[DFT-r2SCAN] InGaZnO4 with an amorphous structure, 11 O atoms (those within 4 Å of the defect) at an O vacancy (charge 0; the missing O was bonded to 3 In and 1 Zn; nearest metals In at 1.7 Å, Zn at 1.7 Å, In at 2.3 Å, In at 2.6 Å and Ga at 3.6 Å) (remark: not checked against measurements; a learned potential made the glass): mean initial-state O 1s binding-energy shift (relative to the same atoms without the defect) = 0.00 eV